First-principles data

Formula; Space group; Theory; EFG Vzz (Sr) [×10²¹ V/m²]; Quadrupole asymmetry parameter for strontium; Magnitude of the Sr quadrupole coupling constant [MHz]; Highest-frequency Sr NQR line [MHz]; EFG Vzz (Ru) [×10²¹ V/m²]; Quadrupole asymmetry parameter for ruthenium
O6RuSr2Yb; P21/c; r2SCAN meta-GGA; -4.09; 0.58; 30.2; 4.89; 0.65; 0.29